Computed values

Sc4Te2Se [R-3m] / DFT (r2SCAN) / average DOS within approximately ±0.2 eV of the Fermi level: 0.904 states/eV per atom
rhombohedral Sc2RuFeO6 (scandium ruthenium iron oxide) [R3] / DFT-PBEsol / enthalpy of formation: -2.3 eV atom⁻¹
hexagonal Mn5Ba2Ge3O18 [P-6] / PBE+U / maximum local spin moment: 3.250 μ_B
tetragonal ZnLa2SiO6 [P4/mmm] / DFT-PBEsol (remark: without LO-TO splitting) / highest optical phonon frequency at Γ: 891 cm-1
half-Heusler BiNiY [F-43m] / DFT-PBEsol / incompressibility: 89 GPa
monoclinic TiTa2Nb2N5 (titanium tantalum niobium nitride) [C2/m], +2% biaxial strain in the (010) plane / DFT-PBEsol / a-axis lattice constant: 9.960 Å / lattice parameter b: 4.281 Å / unit-cell parameter c: 7.011 Å / calculated density: 10.40 g/cm3 / avg. NN distance r_NN: 2.141 Å / shortest bond length from Ti to its first coordination sphere: 2.140 Å
cubic NiSi2 (nickel silicide) [Fm-3m] / PET-OMat-S (machine-learned potential) / incompressibility: 141 GPa
trigonal Bi2AlN3 (bismuth aluminum nitride) [P-3m1], at 3 GPa / HSE03 / calculated band gap E_g: 0.0 eV
monoclinic NbVGa6 intermetallic [C2/m], +2.25% shear strain between [100] and [010] / MACE-MPA-0 (machine-learned potential) / strain energy: 1.911 meV atom⁻¹ / stress in shear: 1.774 GPa
rhombohedral ordered Mg0.5Zn0.5GeO3 [R3] / SevenNet-0 (machine-learned potential) / C44: 43.13 GPa / VRH Poisson's ratio: 0.323 / polycrystalline P-wave velocity: 6.843 km/s / transverse acoustic velocity v_T in polycrystalline form: 3.501 km/s / Debye temperature from elastic wave velocities: 538.0 K
tetragonal MnCo7 intermetallic [P4/mmm], +1% biaxial strain in the (110) plane / DFT-PBE / a-axis lattice constant: 5.698 Å / unit-cell parameter c: 2.818 Å / calculated density: 8.484 g/cm3 / avg. NN distance r_NN: 2.441 Å / shortest bond length from Co to its first coordination sphere: 2.432 Å / maximum distance from Co to its first-shell neighbors: 2.483 Å
monoclinic Ag3Cu5O4 (silver copper oxide) [Cm] / DFT-PBEsol / directional harmonic mean hole mass ⟨1/m_h*⟩⁻¹: 0.649 m0